DFT results

| Formula | Case | Method | Remark | Result |
|---|---|---|---|---|
| (2×1)-reconstructed Si(100) surface with each dimer atom capped by one H | surface Si atom (bonded to 3 Si, and to Si of the adsorbate; level with the adsorbate-free surface's top heavy atom) beside the adsorbed product of the step Si-H* + SiPh(OMe)3 → Si-SiPh(OMe)2* + MeOH, coverage 0.85 per nm² | PBEsol ΔSCF on r2SCAN+rVV10 geometries | its lab check passed, but had no case like this; the product may have lower forms | BE(Si 2p3/2) relative to E$_{vac}$ of the surface prior to adsorption (single-line experimental calibration) 103.94 eV; Si 2p3/2 BE shift from the substrate signal -0.05 eV |
| α-cristobalite SiO2(101) with 2.4 OSiMe3 and 2.4 OH per nm² | surface Si atom (bonded to 4 O; 4.9 Å below the surface's top heavy atom; one of 4 alike) | HSE06 ΔSCF on r2SCAN+rVV10 geometries | its lab check passed, but had no case like this; one of several forms of this termination | Si 2p3/2 core ionization energy (vacuum-level reference, calibrated using one measured peak) 107.89 eV; Si 2p3/2 BE shift from the substrate signal 0.02 eV |
| bare β-Si3N4(10-10) | surface Si atom (bonded to 3 N, and to Cl of the adsorbate; 0.4 Å above the adsorbate-free surface's top heavy atom) beside reacted AlMe2Cl (split into CH3Al (on N), CH3 (on Si) and Cl (on Si)), coverage 0.76 per nm² | PBEsol ΔSCF on r2SCAN+rVV10 geometries | its lab check passed, but had no case like this; other products may be lower | BE(Si 2p3/2) relative to E$_{vac}$ of the surface prior to adsorption (single-line experimental calibration) 108.18 eV; Si 2p3/2 BE shift from the substrate signal 0.91 eV |
| bare (010) surface of NiSi (space group Pnma, b < a and b < c) | surface Si atom (bonded to 4 Ni and Si, and to F of the adsorbate; 0.2 Å above the adsorbate-free surface's top heavy atom) beside reacted SiF2 (split into FSi (on Ni and Si) and F (on Si)), coverage 0.89 per nm² | RPBE ΔSCF on r2SCAN+rVV10 geometries | its lab check passed, but had no case like this; the thin slab distorts; the surface is metastable, as it has a lower form; other products may be lower | Si 2p3/2 core-level binding energy relative to E$_{F}$ (calibrated against one experimental peak) 100.20 eV; Si 2p3/2 BE shift from the substrate signal 0.52 eV |
| uncovered (111) face of CoSi$_{2}$ with a terminal silicon–cobalt–silicon trilayer | Si atom (in SiH3; bonded to 3 H, and to Co and Si of the surface) of reacted Si2H6 (split into SiH3 (on Co) and SiH3 (on Co and Si)), coverage 0.91 per nm² | PBEsol ΔSCF on r2SCAN+rVV10 geometries | its lab check passed, but had no case like this; other products may be lower | Si 2p3/2 core-level binding energy relative to E$_{F}$ (calibrated against one experimental peak) 99.95 eV; Si 2p3/2 BE shift from the substrate signal 0.38 eV |
| pristine (0001) facet of α-phase Al$_{2}$O$_{3}$ | Si atom (bonded to 2 H and 2 I, and to O of the surface) of intact adsorbed SiH2I2, coverage 0.73 per nm² | r2SCAN ΔSCF on r2SCAN+rVV10 geometries | its lab check passed, but had no case like this; at best metastable, as a reacted form is lower | BE(Si 2p3/2) relative to E$_{vac}$ of the surface prior to adsorption (single-line experimental calibration) 107.83 eV |
| bare C54-phase TiSi$_{2}$(001) | surface Si atom (bonded to 2 Si and 3 Ti, and to Pt of the adsorbate; 0.2 Å above the adsorbate-free surface's top heavy atom; one of 2 alike) beside intact adsorbed Pt(MeCp)Me3, coverage 0.64 per nm² | PBEsol ΔSCF on r2SCAN+rVV10 geometries | its lab check passed, but had no case like this; the thin slab distorts; the surface is metastable, as it has a lower form; partly dissociated, with a bond stretched by over 18%; at best metastable, as a reacted form is lower | Si 2p3/2 core-level binding energy relative to E$_{F}$ (calibrated against one experimental peak) 99.41 eV; Si 2p3/2 BE shift from the substrate signal 0.25 eV |